Computed values

| Formula | Method | Remark | Result |
|---|---|---|---|
| In0.25Ga0.75As0.3125P0.6875/In0.375Ga0.625As0.125P0.875 on GaAs(001) | HSE06 + SOC | - | conduction band offset E_c(In0.375Ga0.625As0.125P0.875) − E_c(In0.25Ga0.75As0.3125P0.6875) 0.00247 eV; valence band offset E_v(In0.25Ga0.75As0.3125P0.6875) − E_v(In0.375Ga0.625As0.125P0.875) 0.117 eV; computed E_g(In0.25Ga0.75As0.3125P0.6875) 1.71 eV; computed E_g(In0.375Ga0.625As0.125P0.875) 1.83 eV |
| In0.125Al0.75Ga0.125N/AlN interface, coherently strained to (0001)-oriented GaN | HSE06 + SOC | - | conduction band offset E_c(AlN) − E_c(In0.125Al0.75Ga0.125N) 0.900 eV; computed E_g(In0.125Al0.75Ga0.125N) 4.08 eV; computed E_g(AlN) 5.08 eV |
| Sr0.5Ca0.5SnO3/AgTaO3 interface, coherently strained to (001)-oriented SrTiO3 | a dielectric-dependent hybrid + SOC | this method failed a lab check: barrier for electrons | conduction band offset E_c(AgTaO3) − E_c(Sr0.5Ca0.5SnO3) -0.420 eV |
| CdSe0.3125Te0.6875/AlSb on CdSe0.6875Te0.3125(110) | HSE06 + SOC | this method failed a lab check: barrier for electrons | conduction band offset E_c(AlSb) − E_c(CdSe0.3125Te0.6875) 0.878 eV |
| SiSn (12.5% Sn)/Si interface, coherently strained to (001)-oriented Si | HSE06 + SOC | - | conduction band offset E_c(Si) − E_c(Si0.875Sn0.125) 0.0326 eV; valence band offset E_v(Si0.875Sn0.125) − E_v(Si) 0.490 eV; computed E_g(Si0.875Sn0.125) 0.600 eV; computed E_g(Si) 1.12 eV |
| InGaAs (87.5% In)/Al0.8125Ga0.1875As0.4375Sb0.5625 interface, coherently strained to (001)-oriented In0.625Al0.375As | HSE06 + SOC | - | conduction band offset E_c(Al0.8125Ga0.1875As0.4375Sb0.5625) − E_c(In0.875Ga0.125As) 1.17 eV; valence band offset E_v(In0.875Ga0.125As) − E_v(Al0.8125Ga0.1875As0.4375Sb0.5625) -0.0160 eV; computed E_g(In0.875Ga0.125As) 0.362 eV; computed E_g(Al0.8125Ga0.1875As0.4375Sb0.5625) 1.51 eV |
| InGaAs (43.75% In)/In0.3125Al0.375Ga0.3125As interface, coherently strained to (001)-oriented In0.25Ga0.75As | HSE06 + SOC | - | conduction band offset E_c(In0.3125Al0.375Ga0.3125As) − E_c(In0.4375Ga0.5625As) 0.398 eV; valence band offset E_v(In0.4375Ga0.5625As) − E_v(In0.3125Al0.375Ga0.3125As) 0.247 eV; computed E_g(In0.4375Ga0.5625As) 0.747 eV; computed E_g(In0.3125Al0.375Ga0.3125As) 1.39 eV |
| ZnCdSe (6.25% Zn)/Cd0.375Mg0.625Se0.875Te0.125 interface, coherently strained to (001)-oriented Zn0.125Cd0.875Se | HSE06 + SOC | - | conduction band offset E_c(Cd0.375Mg0.625Se0.875Te0.125) − E_c(Zn0.0625Cd0.9375Se) 0.722 eV; valence band offset E_v(Zn0.0625Cd0.9375Se) − E_v(Cd0.375Mg0.625Se0.875Te0.125) 0.122 eV; computed E_g(Zn0.0625Cd0.9375Se) 1.41 eV; computed E_g(Cd0.375Mg0.625Se0.875Te0.125) 2.25 eV |
| InGaAs (18.75% In)/AlAs interface, coherently strained to (001)-oriented GaAs | HSE06 + SOC | - | conduction band offset E_c(AlAs) − E_c(In0.1875Ga0.8125As) 0.275 eV; valence band offset E_v(In0.1875Ga0.8125As) − E_v(AlAs) 0.662 eV; computed E_g(In0.1875Ga0.8125As) 1.03 eV; computed E_g(AlAs) 1.97 eV |
| In0.8125Ga0.1875As/In0.5Al0.1875Ga0.3125As on InP(001) | HSE06 + SOC | - | conduction band offset E_c(In0.5Al0.1875Ga0.3125As) − E_c(In0.8125Ga0.1875As) 0.317 eV; valence band offset E_v(In0.8125Ga0.1875As) − E_v(In0.5Al0.1875Ga0.3125As) 0.192 eV; computed E_g(In0.8125Ga0.1875As) 0.421 eV; computed E_g(In0.5Al0.1875Ga0.3125As) 0.931 eV |
| LaInO3/SrZr0.75Ti0.25O3 interface, coherently strained to (001)-oriented LaInO3 | a dielectric-dependent hybrid + SOC | this method failed a lab check: barrier for electrons | conduction band offset E_c(SrZr0.75Ti0.25O3) − E_c(LaInO3) -0.557 eV |
| Ge/SiGe (40.625% Ge) interface, coherently strained to (001)-oriented Si0.5Ge0.5 | HSE06 + SOC | - | conduction band offset E_c(Si0.59375Ge0.40625) − E_c(Ge) -0.337 eV; valence band offset E_v(Ge) − E_v(Si0.59375Ge0.40625) 0.581 eV; computed E_g(Ge) 0.681 eV; computed E_g(Si0.59375Ge0.40625) 0.924 eV |
| InGaAs (81.25% In)/In0.125Al0.875As0.4375Sb0.5625 interface, coherently strained to (001)-oriented In0.75Al0.25As | HSE06 + SOC | - | conduction band offset E_c(In0.125Al0.875As0.4375Sb0.5625) − E_c(In0.8125Ga0.1875As) 1.14 eV; valence band offset E_v(In0.8125Ga0.1875As) − E_v(In0.125Al0.875As0.4375Sb0.5625) -0.0396 eV; computed E_g(In0.8125Ga0.1875As) 0.406 eV; computed E_g(In0.125Al0.875As0.4375Sb0.5625) 1.51 eV |
| Al0.0625Ga0.9375As0.4375Sb0.5625/GaAsSb (87.5% Sb) interface, coherently strained to (001)-oriented InP | HSE06 + SOC | - | conduction band offset E_c(GaAs0.125Sb0.875) − E_c(Al0.0625Ga0.9375As0.4375Sb0.5625) 0.209 eV; valence band offset E_v(Al0.0625Ga0.9375As0.4375Sb0.5625) − E_v(GaAs0.125Sb0.875) -0.328 eV; computed E_g(Al0.0625Ga0.9375As0.4375Sb0.5625) 0.777 eV; computed E_g(GaAs0.125Sb0.875) 0.659 eV |
| β-Ga2O3/β-Al1.5Ga0.5O3 on β-AlGaO3(−201) | a dielectric-dependent hybrid + SOC | - | conduction band offset E_c(β-Al1.5Ga0.5O3) − E_c(β-Ga2O3) 1.27 eV; computed E_g(β-Ga2O3) 5.24 eV; computed E_g(β-Al1.5Ga0.5O3) 6.93 eV |
| InGaAs (43.75% In)/AlGaAs (62.5% Al) interface, coherently strained to (001)-oriented GaAs | HSE06 + SOC | - | conduction band offset E_c(Al0.625Ga0.375As) − E_c(In0.4375Ga0.5625As) 0.659 eV; valence band offset E_v(In0.4375Ga0.5625As) − E_v(Al0.625Ga0.375As) 0.512 eV; computed E_g(In0.4375Ga0.5625As) 0.784 eV; computed E_g(Al0.625Ga0.375As) 1.95 eV |
| In0.5Ga0.5As0.9375Sb0.0625/Al0.9375Ga0.0625As0.625Sb0.375 on InP(001) | HSE06 + SOC | - | conduction band offset E_c(Al0.9375Ga0.0625As0.625Sb0.375) − E_c(In0.5Ga0.5As0.9375Sb0.0625) 0.823 eV; valence band offset E_v(In0.5Ga0.5As0.9375Sb0.0625) − E_v(Al0.9375Ga0.0625As0.625Sb0.375) 0.136 eV; computed E_g(In0.5Ga0.5As0.9375Sb0.0625) 0.562 eV; computed E_g(Al0.9375Ga0.0625As0.625Sb0.375) 1.52 eV |
| Ge0.9375Sn0.0625/Si0.125Ge0.78125Sn0.09375 on Si0.25Ge0.75(001) | HSE06 + SOC | - | conduction band offset E_c(Si0.125Ge0.78125Sn0.09375) − E_c(Ge0.9375Sn0.0625) 0.0480 eV; valence band offset E_v(Ge0.9375Sn0.0625) − E_v(Si0.125Ge0.78125Sn0.09375) 0.0433 eV; computed E_g(Ge0.9375Sn0.0625) 0.521 eV; computed E_g(Si0.125Ge0.78125Sn0.09375) 0.612 eV |
| SiGe (96.875% Ge)/GaAs interface, coherently strained to (110)-oriented Ge | HSE06 + SOC | this method failed a lab check: barrier for electrons | conduction band offset E_c(GaAs) − E_c(Si0.03125Ge0.96875) 0.0150 eV |
| In0.5Ga0.5As0.5625P0.4375/In0.3125Al0.25Ga0.4375P interface, coherently strained to (001)-oriented GaAs | HSE06 + SOC | - | conduction band offset E_c(In0.3125Al0.25Ga0.4375P) − E_c(In0.5Ga0.5As0.5625P0.4375) 0.331 eV; valence band offset E_v(In0.5Ga0.5As0.5625P0.4375) − E_v(In0.3125Al0.25Ga0.4375P) 0.451 eV; computed E_g(In0.5Ga0.5As0.5625P0.4375) 1.26 eV; computed E_g(In0.3125Al0.25Ga0.4375P) 2.04 eV |
| In0.875Ga0.125As/InAs0.0625P0.9375 on GaSb(001) | HSE06 + SOC | - | conduction band offset E_c(InAs0.0625P0.9375) − E_c(In0.875Ga0.125As) 0.442 eV; valence band offset E_v(In0.875Ga0.125As) − E_v(InAs0.0625P0.9375) 0.240 eV; computed E_g(In0.875Ga0.125As) 0.218 eV; computed E_g(InAs0.0625P0.9375) 0.901 eV |
| InGaAs (37.5% In)/Al0.3125Ga0.6875As0.625P0.375 interface, coherently strained to (001)-oriented In0.25Ga0.75As | HSE06 + SOC | - | conduction band offset E_c(Al0.3125Ga0.6875As0.625P0.375) − E_c(In0.375Ga0.625As) 0.580 eV; valence band offset E_v(In0.375Ga0.625As) − E_v(Al0.3125Ga0.6875As0.625P0.375) 0.238 eV; computed E_g(In0.375Ga0.625As) 0.770 eV; computed E_g(Al0.3125Ga0.6875As0.625P0.375) 1.59 eV |
| β-Ga2O3/β-(Al0.375Ga0.625)2O3 interface, coherently strained to (−201)-oriented β-Ga2O3 | a dielectric-dependent hybrid + SOC | - | conduction band offset E_c(β-(Al0.375Ga0.625)2O3) − E_c(β-Ga2O3) 0.594 eV; computed E_g(β-Ga2O3) 5.05 eV; computed E_g(β-(Al0.375Ga0.625)2O3) 5.73 eV |
| SiGe (50% Ge)/SiGe (34.375% Ge) interface, coherently strained to (001)-oriented Si0.5Ge0.5 | HSE06 + SOC | - | conduction band offset E_c(Si0.65625Ge0.34375) − E_c(Si0.5Ge0.5) -0.145 eV; valence band offset E_v(Si0.5Ge0.5) − E_v(Si0.65625Ge0.34375) 0.0924 eV; computed E_g(Si0.5Ge0.5) 0.968 eV; computed E_g(Si0.65625Ge0.34375) 0.916 eV |